[hybrid DFT (HSE06)] monoclinic Sc4As2SeS (P2/m), neutral Sc vacancy (next to 3 As, 2 S and 1 Se), 32-atom simulation cell: density of states N(E) averaged over approximately E_F ± 0.4 eV = 0.251 states/eV per atom
[DFT-PBEsol] trigonal Ba3AgSb2O9 (P-3m1) (remark: doubtful: a missing or small moment may come from starting with too little spin, or none): density of states N(E) averaged over approximately E_F ± 0.4 eV = 0.204 states/eV per atom
[DFT-PBEsol] Y3AlN (Pm-3m), Pb substituting for Al, 1 in 7: density of states N(E) averaged over approximately E_F ± 0.4 eV = 0.401 states/eV per atom
[DFT (r2SCAN)] trigonal Rh3NiAl6 (P3m1), neutral Ni-on-Rh antisite defect (site 2 of 3), 30-atom simulation cell: density of states N(E) averaged over approximately E_F ± 0.4 eV = 0.435 states/eV per atom
[hybrid DFT (HSE06)] triclinic Ta3WMo8 (P1), vanadium dopant on a Mo site (site 1 of 8), site fraction 1/16: density of states N(E) averaged over approximately E_F ± 0.4 eV = 0.380 states/eV per atom
[BEEF-vdW] tetragonal CaGa4 (I4/mmm), La dopant on a Ca site, site fraction 1/9: density of states N(E) averaged over approximately E_F ± 0.4 eV = 0.257 states/eV per atom
[rVV10] half-Heusler MnRhSb: density of states N(E) averaged over approximately E_F ± 0.4 eV = 0.643 states/eV per atom, spin polarization near the Fermi level = 17.92 %, max. atomic spin moment m_s = 3.416 Bohr magnetons
[AM05] hexagonal Nb3S4 (P6_3/m): density of states N(E) averaged over approximately E_F ± 0.4 eV = 0.442 states/eV per atom